Simulation summary

[r²SCAN+rVV10] FeC3O3Se (P-1): calculated electronic band gap = 2.40 eV
[DFT-r2SCAN] Y2Ni2Ge3 (Cmcm): average QTAIM atomic volume of Y = 15.0 Å^3, average QTAIM atomic volume of Ni = 14.3 Å^3, average QTAIM atomic volume of Ge = 21.2 Å^3
[r²SCAN+rVV10] PrLuSe3 (Cmcm): stiffness matrix element C44 = 23.6 GPa, stiffness matrix element C55 = 33.4 GPa, stiffness matrix element C66 = 50.2 GPa
[DFT-r2SCAN] Y4IrPd2 (R-3m): N(EF) with SOC = 0.39 per eV per atom
[r²SCAN+rVV10] rhombohedral Ba₈Sb₃PI₄ (R3̄m): volume per atom = 43.9 Å³ per atom
[DFT-r2SCAN] trigonal LaYPt₂Si₂ (P3̄m1): N(EF) with SOC = 0.68 per eV per atom, cohesive energy including spin-orbit coupling = 5.82 eV atom⁻¹
[DFT-r2SCAN] tetragonal RbAlF₄ (P4/mmm): average QTAIM atomic volume of Rb = 24.6 Å^3, average QTAIM atomic volume of Al = 3.0 Å^3, average QTAIM atomic volume of F = 14.1 Å^3
[DFT-r2SCAN] TiMo4Al (C2/m): volume per atom = 15.6 Å³ per atom
[DFT-r2SCAN] rhombohedral Li₂Au₄AlSn (R3̄m): gold 5d density of states at the Fermi energy per eV per gold atom = 0.084, aluminum 3p density of states at the Fermi energy per eV per aluminum atom = 0.40, tin 5s density of states at the Fermi energy per eV per tin atom = 0.079, tin 5p density of states at the Fermi energy per eV per tin atom = 0.53
[r²SCAN with spin–orbit coupling] cubic Sr₂YRuO₆ (Fm3̄m): MCA constant = 0.17 MJ/m³, E_MCA = 0.15 meV per magnetic atom
[DFT-r2SCAN] triclinic Zn₃Ta₁₄S₂₄ (P1): N(EF) with SOC = 0.04 per eV per atom, cohesive energy including spin-orbit coupling = 5.56 eV atom⁻¹
[DFT-r2SCAN] ScTiCu4Al2 (P4/mmm): plasma frequency ωp = 4.34 eV, Fermi velocity vF (rms) = 6.39 ×10⁵ m/s, figure of merit ρ0λ = 17.0 ×10⁻¹⁶ Ω m², plasma frequency along the direction where it is lowest = 4.31 eV, maximum plasma frequency = 4.36 eV, best-axis ρλ = 16.8 ×10⁻¹⁶ Ω m²
[r²SCAN+U] orthorhombic Ba₂VO₄ (Pnma): 300 K effective density of valence-band states NV = 1.3e+21 cm^-3, splitting between the top valence band and the next same-spin band = 0.00 eV
[DFT-r2SCAN] tetragonal CaCo₂As₂ (I4/mmm): perceptual lightness L* = 74, CIELAB a* (+ red, − green) = 0.00, CIELAB b* (+ yellow, − blue) = 11, chroma C* = 11
[r²SCAN+rVV10] monoclinic LiTlCd₂Br₆ (C2/c): Cd-site Vzz = 3.53 ×10²¹ V/m², quadrupole asymmetry parameter for cadmium = 0.80
[DFT-r2SCAN] tetragonal La₂Ni₄InAs₃ (P4̄m2): arsenic 4p density of states at the Fermi energy per eV per arsenic atom = 0.29
[r²SCAN+rVV10] monoclinic BaGdCl₅ (C2/c): total magnetic moment per atom = 1.00 μB per atom
[DFT-HSE06] trigonal Na₃Ca(BO₃)₂ (P3̄m1): magnitude of the largest O magnetic moment within atomic spheres = 0.12 Bohr magnetons
[DFT-r2SCAN] trigonal Fr₂PbF₆ (P3̄m1): m*_DOS (electrons) = 0.89 m₀, effective conduction band density of states (300 K) = 2.1e+19 cm^-3, energy separation to the next conduction band = 4.69 eV, effective hole mass = 14 m₀, m*_DOS,h = 19 m₀, 300 K effective density of valence-band states NV = 2.1e+21 cm^-3
[r²SCAN with spin–orbit coupling] orthorhombic NaSF₅ (Pnma): spin-splitting energy ΔE (VB) = 0.00 meV, linear spin-splitting coefficient for holes = 0.00 eV Å, spin splitting ΔCB = 0.00 meV, spin-splitting parameter α of the conduction band = 0.00 eV Å
[DFT-r2SCAN] Al6Ge5 (R-3c): number of 3p electrons per aluminum atom in filled states = 1.8, normalized first moment of the occupied Al 3p projected density of states about the VBM = -4.48 eV, number of 4s electrons per germanium atom in filled states = 1.3, normalized first moment of the occupied Ge 4s projected density of states about the VBM = -8.60 eV, number of 4p electrons per germanium atom in filled states = 3.0, normalized first moment of the occupied Ge 4p projected density of states about the VBM = -2.95 eV
[r²SCAN+rVV10] rhombohedral TiPtBi (R3̄m): plasma frequency ωp = 2.42 eV, Fermi velocity vF (rms) = 3.12 ×10⁵ m/s, figure of merit ρ0λ = 28.3 ×10⁻¹⁶ Ω m², plasma frequency along the direction where it is lowest = 1.65 eV, maximum plasma frequency = 2.73 eV, best-axis ρλ = 23.7 ×10⁻¹⁶ Ω m²
[r²SCAN+U] Tl2MnF6 (Fm-3m): number of 6s electrons per thallium atom in filled states = 1.9, normalized first moment of the occupied Tl 6s projected density of states about the VBM = -1.44 eV, number of 6p electrons per thallium atom in filled states = 0.4, normalized first moment of the occupied Tl 6p projected density of states about the VBM = -2.91 eV, number of 3d electrons per manganese atom in filled states = 4.6, normalized first moment of the occupied Mn 3d projected density of states about the VBM = -4.26 eV
[DFT-r2SCAN] tetragonal V₅Mo₄Co (P4/mmm): nearest-neighbour bond length d(V–Co) = 2.57 angstrom, nearest-neighbour bond length d(V–Mo) = 2.62 angstrom
[DFT-r2SCAN] rhombohedral Mg₂Cu₃Al₂ (R3̄m): bare Drude plasma energy = 7.52 eV, minimum principal-axis bare plasma energy ħω_p,min = 6.45 eV, lowest plasmon frequency = 14.84 eV, solar absorptance αs (opaque) = 30 %, visible light transmission (VLT) through a 10 nm film = 26 %, bandwidth of hyperbolic dispersion = 0.00 eV
[DFT-r2SCAN] monoclinic Mg₂Ni₂In (C2/c): nickel 3d density of states at the Fermi energy per eV per nickel atom = 0.41, indium 5s density of states at the Fermi energy per eV per indium atom = 0.051, indium 5p density of states at the Fermi energy per eV per indium atom = 0.44
[DFT-r2SCAN] hexagonal Ba₂Pd₆As₃ (P6̄2m): calculated density = 8.28 g cm⁻³
[DFT-r2SCAN] AgPt2Se4 (Fd-3m): density of states at the Fermi level = 0.63 per eV per atom
[DFT-r2SCAN] trigonal Sr₂AgIn₆ (P3̄m1): ε2^inter(3 eV) = 12, ε2^inter(5 eV) = 3.4
[r²SCAN+rVV10] orthorhombic CsK₂PbCl₅ (Immm): average Cs Bader charge = 0.90 e, average K Bader charge = 0.87 e, average Pb Bader charge = 1.29 e, average Cl Bader charge = -0.79 e
[DFT-r2SCAN] tetragonal Y₃TiPd₁₂ (P4/mmm): plasma frequency ωp = 3.64 eV, Fermi velocity vF (rms) = 5.26 ×10⁵ m/s, figure of merit ρ0λ = 21.8 ×10⁻¹⁶ Ω m², plasma frequency along the direction where it is lowest = 3.52 eV, maximum plasma frequency = 3.69 eV, best-axis ρλ = 20.6 ×10⁻¹⁶ Ω m²
[r²SCAN+rVV10] trigonal Ta₃Te₂S₄ (P3m1): calculated density = 7.66 g cm⁻³